First-principles data

| Compound | Space group | System | Theory | Density of states within about 0.2 eV of the Fermi level [states/eV per atom] |
|---|---|---|---|---|
| Mg2Pd3Zn | P4/mmm | (110) surface, 4.2 Å film | DFT (r2SCAN) | 0.359 |
| barium silicide(010) surface | No. 12 | d_slab = 6.3 Å | DFT (PBEsol) | 0.236 |
| TiV2N | No. 129 | - | hybrid DFT (HSE06) | 0.533 |
| Zr3NbPd2 | No. 123 | - | BEEF-vdW | 1.178 |
| Pt2Zn4AlSi(11-20) surface | No. 187 | d_slab = 8.4 Å | DFT (PBEsol) | 0.255 |
| ScAgGa | - | (100) film, about 9 Å thick ({11-20} on the underlying hexagonal axes), with Pd for the outermost Ag | hybrid DFT (HSE06) | 0.537 |
| LaIr2PdAl4(10-10) surface | No. 166 | d_slab = 6.1 Å | DFT (PBEsol) | 0.585 |
| Y4AgIn | P4/mmm | (110) surface, 5.0 Å film | HISS | 1.034 |